amorphous SiO2 with 1.4 free OH per nm², etch step (*O)3Si(OH) + HF(g) → (*O)3SiF + H2O(g) (HF replacing OH), at the Si that starts bonded to O at 1.62, O at 1.63, O at 1.65 and O at 1.66 Å, whose 1.62 Å bond breaks, 1.45 nm² cell by HSE06-D3(BJ)//r2SCAN+rVV10 (remark: r2SCAN+rVV10 missed its lab check on barriers; one patch of a glass that a learned potential made; one site of one small amorphous model; the surface is metastable, as it has a lower form) → activation barrier (from the adsorbed state) 1.05 eV, transition-state energy (relative to the separated reactants) 0.62 eV, reverse barrier (from the adsorbed products) 1.02 eV